DFT results

r2SCAN+rVV10 run on bare Co(0001), reaction HfI4 → HfI3* + I*, 0.84 nm² cell (remark: not checked against measurements) finished: E(adsorbed products) − E(separated reactants), with the surface annealed = -4.23 eV
rev-vdW-DF2 run on reaction Cu(hfac)2* → Cu(CF3C(O)CC(CF3)O)(hfac)* + H* on Cu(111), hfac: hexafluoroacetylacetonate (remark: this method puts whole depositions too far uphill) finished: reaction energy E_rxn, non-interacting separate adsorbates = 0.36 eV
rev-vdW-DF2 run on the reaction AlCl3* + NiCl2* → AlCl4* + NiCl* on Al/Ni-terminated NiAl(110) (remark: this method puts whole depositions too far uphill) finished: reaction energy E_rxn, non-interacting separate adsorbates = 0.55 eV
optB88-vdW//rev-vdW-DF2 run on SiHOC(CH3)(CHC(CH3)(O))* → acac* + SiH* on Ni/Si-terminated NiSi(111), acac: acetylacetonate (remark: not checked against measurements) finished: reaction energy E_rxn, non-interacting separate adsorbates = -0.51 eV